First-principles data

Within DFT-r2SCAN, Al4La3 (space group Immm) is found to have a density of states within about 0.4 eV of the Fermi level of 0.859 states/eV per atom, a shear modulus (Hill average) of 27.78 GPa, a Young's modulus (Hill average) of 70.24 GPa, a Poisson's ratio (Hill average) of 0.264, a longitudinal speed of sound in a polycrystal of 4.431 km/s and a transverse speed of sound in a polycrystal of 2.509 km/s.
Within DFT-PBEsol, bismuth replacing germanium in MnGe2 (space group I4/mcm) (site fraction 1/16) is found to have a density of states within about 0.4 eV of the Fermi level of 0.634 states/eV per atom, a spin polarisation near the Fermi level of 1.45 %, a net spin moment of the cell of 11.41 μB and a largest spin moment on one atom of 1.608 μB.
Within DFT-PBEsol, Mo2CrCN2 (space group P-6m2) is found to have a density of states within about 0.4 eV of the Fermi level of 0.561 states/eV per atom.
Within DFT-r2SCAN, GaHf2As3 (space group P-4m2) is found to have a density of states within about 0.4 eV of the Fermi level of 0.332 states/eV per atom.
Within DFT-PBEsol, a neutral Sc vacancy in ScFe4Ga (space group F-43m) (24-atom cell) is found to have a density of states within about 0.4 eV of the Fermi level of 0.967 states/eV per atom, a spin polarisation near the Fermi level of -9.26 %, a net spin moment of the cell of 26.08 μB and a largest spin moment on one atom of 1.752 μB.
Within DFT-r2SCAN, Sn3Pt2PdSc3 (space group P-62m) is found to have a density of states within about 0.4 eV of the Fermi level of 0.342 states/eV per atom.
Within DFT-PBEsol, a neutral zirconium vacancy (site 3 of 3) in Zr3HfSb2As2 (space group P3m1) (32 atoms per supercell) is found to have a density of states within about 0.4 eV of the Fermi level of 0.449 states/eV per atom.
Within DFT-r2SCAN, aluminum replacing nickel (site 5 of 5) in Ni5Co (space group Amm2) (site fraction 1/30) is found to have a density of states within about 0.4 eV of the Fermi level of 1.172 states/eV per atom, a spin polarisation near the Fermi level of -73.40 % and a largest spin moment on one atom of 2.050 μB.